Computed values

| crystal | symmetry | system | functional | remark | result | expt. |
|---|---|---|---|---|---|---|
| AsCV2 MAX phase | - | DFT-r2SCAN optimised crystal structure | r2SCAN + SOC + Boltzmann transport with a constant mean free path | the same calculation in r2SCAN missed its lab check | initial slope dρ_H/dB of the ordinary Hall resistivity for B ∥ a at 295 K (negative if electron-like) -1.00 ×10⁻¹⁰ m³/C; RH (ordinary, B → 0, B ∥ c, T = 295 K, negative if electron-like) -2.81 ×10⁻¹⁰ m³/C; direction-averaged ordinary low-field Hall coefficient RH at 295 K (negative for electrons) -1.60 ×10⁻¹⁰ m³/C | - |
| hydrogen-terminated Ge(111) surface | - | band of the bend of GeH bonded to three Ge (2 modes per cell) at the reacting site before the step AsH3(g) + H* → AsH2* + H2(g) (at a surface Ge atom), A_cell = 1.2 nm² | rev-vdW-DF2 | not checked against measurements | IR intensity per cell with the field normal to the surface 0.0 km/mol | - |
| bare (110) face of molybdenum | - | reaction MeSH → CH3S* + H* (by C-H scission; MeSH = methanethiol), slab cell with a surface area of 1.12 nm² | optB88-vdW//r2SCAN+rVV10 | not checked against measurements | ΔEr for forming the adsorbed products from the non-interacting reactants, with the surface annealed -1.91 eV | - |
| amorphous InZnO_x (In/Zn = 2/1) | - | O atom (bonded to 3 In and 1 Zn; 3.18 Å from the defect) at an O vacancy (charge +2; the missing O was bonded to 3 In; nearest metals In at 2.2 Å, In at 2.2 Å, In at 2.8 Å, In at 3.3 Å and In at 3.6 Å) | LAK on r2SCAN geometries | such values missed their lab check; a learned potential made the glass; includes a lasting rearrangement of the glass | ¹⁷O quadrupole coupling constant (C_Q) -1.75 MHz | - |
| parallel bilayer of GaSe-type AlS on H-MoTe2 in AbA BccB stacking | - | sites labeled bottom to top, uppercase for anions and lowercase for cations, strained to the same lattice parameter | r2SCAN+rVV10 | not checked against measurements | energy of the valence band top at K measured from the vacuum level above -5.015 eV; wavefunction weight on layer 1 from the bottom at the valence band edge Ev 100 %; wavefunction weight on layer 2 from the bottom at the valence band edge Ev 0.00 %; conduction band minimum at M relative to the top vacuum level -4.068 eV; fraction of the CBM probability density in layer 1 from the bottom 3 %; fraction of the CBM probability density in layer 2 from the bottom 97 % | - |
| amorphous In-Ga-Zn oxide (In:Ga:Zn = 2:1:2) | - | In atom (bonded to 5 O and 1 H; to 6 O without the defect; 1.81 Å from the defect) at interstitial H (charge -1; as H on metal; nearest metals Zn at 1.7 Å, In at 1.8 Å, In at 2.4 Å, In at 3.1 Å and Zn at 3.6 Å) | HSE06 on r2SCAN geometries | such values missed their lab check, which had only other elements; a learned potential made the glass; usually not the lowest form at this charge | ¹¹⁵In nuclear quadrupole coupling constant (C_Q) 177 MHz | - |
| aqueous [In(NH3)5(H2O)]³⁺ | - | octahedral, singlet | ωB97M-V/SMD//B3LYP-D4 with no outer waters | - | In–NH3 Wiberg bond index 0.37; In–O(H2O) WBI 0.25 | - |
| SiOₓ glass (x = 1.75, simulated as Si40O70) | - | reaction Si-Si + HF → Si-F + H-Si of one molecule with one Si-Si bond, at one 2.38 Å bond picked as typical, with the attacked Si bonded to 3 O and 1 Si, and the leaving Si to 3 O and 1 Si at angles of 109°, 110° and 117° to the bond, at the transition state | r2SCAN+rVV10 | the glass is a bond-switching model; other bonds change too | partial charge of the attacked silicon from Bader analysis 3.08 e; partial charge (Bader) on the leaving Si 2.64 e; net Bader charge on the reacting molecule's F -0.74 e; Bader charge of the transferred hydrogen -0.11 e | - |
| hexagonal lanthanum oxide | No. 164 | Zn substituting for La (Zn_La) | DD-RSH-CAM | a further charge may be stable; this method missed its lab check | highest stable charge state 1 e; lowest value of q among the stable charge states -3 e | - |
| gas-phase ion-pair formation e⁻ + MeCH=NH → HCNH⁺ + CH3⁻ + e⁻ | - | parent molecule: ethanimine | PBE0-D3(BJ)//ωB97X-D3(BJ) | not checked against measurements | thermochemical threshold Eth(0 K) 11.09 eV | - |
| rock-salt hafnium carbide | No. 225 | - | r2SCAN+rVV10//rev-vdW-DF2 | not checked against measurements | formation energy per atom -1.1 eV per atom | formation enthalpy = -55 kcal/mol, or -1.19 eV/atom (cubic face-centered) |
| gas-phase ion-pair formation e⁻ + Fe(C2Me2)(CO)3 → Fe(C2Me2)(CO)2⁻ + CO⁺ + e⁻ | - | C2Me2: 2-butyne | ωB97M-V//ωB97X-D3(BJ) | not checked against measurements; the double hybrid and the other functionals disagree; spin-contaminated | thermochemical threshold Eth(0 K) 13.97 eV | - |
| H-covered Si(001)-2×1 | - | band of the Si-H stretch of SiH bonded to three Si (2 modes per cell) at the reacting site after the step H* + H* → H2(g) (with one atom from each of two neighbouring top atoms that aren't dimerised (SiH-H and SiH-H); each site atom also has an outer H), 2.4 nm² cell | rev-vdW-DF2 | not checked against measurements; the product may have lower forms | IR intensity per cell with the field normal to the surface 34 km/mol | - |
| HCO on δ-Ni2Si(100), Ni-terminated, in the b < a < c axis setting | - | - | rev-vdW-DF2 | this method missed its lab check | formation energy E_f with respect to gaseous CH4, H2O and H2 1.42 eV | - |
| amorphous InGaO_x (In/Ga = 3/1) | - | O atom (bonded to 2 In and 1 Ga; 3.78 Å from the defect) at interstitial H (charge -1; as a hydroxyl; nearest metals In at 2.6 Å, In at 2.6 Å, In at 2.7 Å, Ga at 2.8 Å and Ga at 2.9 Å) | HSE06 on r2SCAN geometries | such values missed their lab check; a learned potential made the glass; it may ionize in a larger cell; metals trap two of the electrons, and in HSE06 such forms are almost never as stable as charge +1 | ¹⁷O quadrupole coupling constant (C_Q) 5.35 MHz | - |
| adsorbate-free Ru (0001) facet | - | Si atom (bonded to N and 3 C) of intact adsorbed SiMe3(NEt2), surface coverage 0.99 nm⁻² | RPBE ΔSCF on r2SCAN+rVV10 geometries | its lab check passed, but had no case like this; the hole is probably overscreened in this small cell | BE(Si 2p3/2) relative to the Fermi edge with single-line experimental calibration 101.07 eV | - |
| amorphous InZnO_x (In/Zn = 1/3) | - | O atom (bonded to 1 In and 3 Zn; 3.14 Å from the defect) at interstitial H (charge +1; as a hydroxyl; nearest metals Zn at 2.1 Å, Zn at 2.4 Å, In at 2.6 Å, In at 2.7 Å and Zn at 2.7 Å) | LAK on r2SCAN geometries | such values missed their lab check; a learned potential made the glass; includes a lasting rearrangement of the glass | ¹⁷O quadrupole coupling constant (C_Q) -0.89 MHz | - |
| interstitial H in amorphous InGaZnO4 of low density (5.53 g/cm³) | - | mean over samples | HSE | a learned potential made the glass; not checked against measurements; the RPA puts such levels lower in energy; some of its traps are shallow in r2SCAN, and may ionise in a larger cell | depth of the thermodynamic transition level ε(+1/-1) below the CBM, using the most stable site for each charge -0.37 eV | - |
| amorphous Al2O3 with 7.2 OH/nm² | - | iodoethane adsorbed, slab cell with a surface area of 1.11 nm² | HSE06-D3(BJ)//r2SCAN+rVV10 | not checked against measurements; one patch of a glass that a learned potential made; the slab has a lower form | non-dissociative adsorption energy (negative if bound) -0.77 eV | - |
| Cu(100) (clean surface) | - | ordered monolayer of the phosphonic acid C18H39O3P (R-PO(OH)2 → RPO3H* + ½ H2, R = octadecyl), molecules packed at 5.26 per nm², 2 to a cell | rev-vdW-DF2 | not checked against measurements; a proton has passed between the heads, so the equation gives their average form | monolayer formation energy per molecule from the uncoated substrate and the vapor (negative values favorable) -3.18 eV; area-normalised energy of reaction between the uncoated substrate and the vapour (negative when exothermic) -16.7 eV/nm² | - |
| zinc-blende GeSi | No. 216 | C in an interstitial position (C_i), an ordered alloy, charge -1, spin 1/2, about Cs symmetry, nucleus: Si with 1 C at 1.78 Å and 3 Ge at 2.37 to 2.51 Å, 2.79 Å from the atom with the most spin | DD-PBE0 on HSE06 geometries | the isotropic part lacks core polarization | A_iso(²⁹Si) -46.6 MHz; ²⁹Si anisotropic HFCC A_aniso (A∥ = A_iso + 2A_aniso) -0.65 MHz | - |
| gas-phase electron-impact dissociative ionization AlH(PH3) + e⁻ → H⁺ + Al(PH3) + 2e⁻ | - | - | r2SCAN-D4//ωB97X-D3(BJ) | not checked against measurements | thermochemical threshold Eth(0 K) 16.42 eV | - |
| gaseous Fe(dmbd)(CO)2 | - | name: dicarbonyl(2,3-dimethylbutadiene)iron | PBE0-D3(BJ)//ωB97X-D3(BJ) | not checked against measurements; a ground state's spin is unsure | vertical IE 7.29 eV; adiabatic ionisation potential (AIP) 6.53 eV; EA_vert 1.11 eV; EA (adiabatic) 1.59 eV | - |
| supported Ni_2 cluster on bare TiN(111), Ti-terminated | - | most favorable adsorption geometry found, cluster unreacted with the surface | RPBE | the same calculation in r2SCAN+rVV10 missed its lab check; the program warned about an electronic state; the slab's magnetism may be an artefact | energy gain per atom on clustering of isolated adatoms (positive if clustering is favourable) 0.07 eV; E_(N−1) + E1 − EN (adsorbed clusters and isolated adatom) 0.15 eV; ΔE per atom relative to bulk metal -0.09 eV; cluster binding energy per atom with respect to atoms in vacuum (> 0 if bound) 4.22 eV | - |